Simulation summary

| Formula | System | Theory | Remark | Result |
|---|---|---|---|---|
| α-cristobalite SiO2(101) with a single-silanol density of 4.9 nm⁻² | reaction O-Pd(acac)* + HCOOH → O-Pd(O2CH)* + Hacac (co-reactant's ligand exchange; following O-H* + Pd(acac)2 → O-Pd(acac)* + Hacac; the grafted Pd is bonded to one O and one OH of the surface), 1.63 nm² cell | HSE06-D3(BJ)//r²SCAN+rVV10 | - | theoretical thin-slab E_g including surface states prior to reaction 4.13 eV; pre-reaction HOMO level of the slab relative to E_vac -6.68 eV; E_LUMO of the slab vs. vacuum (before the step) -2.55 eV; theoretical gap between the highest occupied and lowest unoccupied levels of the thin slab at the transition state (surface states included) 3.41 eV |
| Si2N2O (amorphous, surface groups per nm²: 1.7 NH2, 3.4 OH, 3.4 NH) | etch step (*NH)(*O)SiF2 + HF(g) → (*O)SiF3···*NH2 (HF adding across the Si-N back bond, with a neighbouring group of the surface as the proton's relay; once the site has reacted with 1 HF), at the Si that starts bonded to F at 1.58, F at 1.60, O at 1.62 and N at 1.68 Å, 1.18 nm² cell | HSE06-D3(BJ)//r²SCAN+rVV10 | one patch of a glass that a learned potential made; one site of one small amorphous model; the surface is metastable, as it has a lower form | theoretical E_g of the thin slab before reaction, surface states included 5.14 eV; E_HOMO (slab, before reaction, vs. vacuum) -6.16 eV; energy of the lowest unoccupied state of the initial slab, referenced to vacuum -1.03 eV |
| ZnO(0001) (wurtzite), hydroxylated with 5.6 bridging OH/nm² | etch step *Zn + *OH + HF(g) + HF(g) → *Zn-F + HF(g) + H2O(g) (HF turning OH into H2O, with a second HF as the proton's relay), 1.08 nm² cell | HSE06-D3(BJ)//r²SCAN+rVV10 | the polar slab has an unscreened field | theoretical E_g of the thin slab before reaction, surface states included 2.82 eV; E_HOMO (slab, before reaction, vs. vacuum) -4.97 eV; energy of the lowest unoccupied state of the initial slab, referenced to vacuum -2.14 eV; theoretical thin-slab E_gap incl. surface states after reaction and desorption of any volatile product 2.87 eV; E_HOMO − E_vac of the slab (after the step, any gaseous product desorbed) -5.63 eV; lowest unoccupied energy level of the slab relative to vacuum after the reaction step and removal of any gaseous product -2.76 eV |
| Si0.5Ge0.5(100)-(2×1), with one H on each dimer atom | etch step (*Ge)(*Si)(*SiH)GeH + H(g) → (*Ge)(*SiH)GeH2 + *Si• (H• breaking the Ge-Si back bond, from the Ge side), at a site with one Ge that starts bonded to H at 1.54, Si at 2.40, Si at 2.46 and Ge at 2.44 Å, whose 2.40 Å bond breaks, 1.22 nm² cell | r²SCAN+rVV10 | its k-points omit Γ, so the gap may be too wide; one random arrangement of the alloy | theoretical E_g of the thin slab before reaction, surface states included 1.68 eV; theoretical energy gap E_g of the thin slab with its surface states after reaction, before product desorption 0.84 eV |
| F/NH-terminated β-Si3N4(0001) (6.0 F/nm², 6.0 NH/nm²) | etch step (*N)SiF3 + H(g) → *NH + SiF3(g) (H• breaking the last Si-N back bond, from the N side; once the site has reacted with 2 HF), 1.50 nm² cell | HSE06-D3(BJ)//r²SCAN+rVV10 | one edge is a state of the slab's back | theoretical E_g of the thin slab before reaction, surface states included 5.00 eV; E_HOMO (slab, before reaction, vs. vacuum) -7.04 eV; energy of the lowest unoccupied state of the initial slab, referenced to vacuum -2.04 eV; theoretical thin-slab E_gap incl. surface states after reaction and desorption of any volatile product 5.03 eV; E_HOMO − E_vac of the slab (after the step, any gaseous product desorbed) -6.72 eV; lowest unoccupied energy level of the slab relative to vacuum after the reaction step and removal of any gaseous product -1.69 eV |
| bromine-passivated Si(100)-2×1 surface with one bromine atom on each dimer atom | etch step (*Si)2SiBr2 + HCl(g) → (*Si)SiBr2Cl + *SiH (HCl breaking the Si-Si back bond; once the site has reacted with 1 Br2), 1.18 nm² cell | HSE06-D3(BJ)//r²SCAN+rVV10 | includes the strain of a crowded layer; its k-points omit Γ, so the gap may be too wide; one ligand starts as a bridge to another atom | theoretical E_g of the thin slab before reaction, surface states included 1.85 eV; E_HOMO (slab, before reaction, vs. vacuum) -6.13 eV; energy of the lowest unoccupied state of the initial slab, referenced to vacuum -4.28 eV; theoretical gap between the highest occupied and lowest unoccupied levels of the thin slab at the TS, including surface states 1.74 eV; theoretical energy gap E_g of the thin slab with its surface states after reaction, before product desorption 2.05 eV |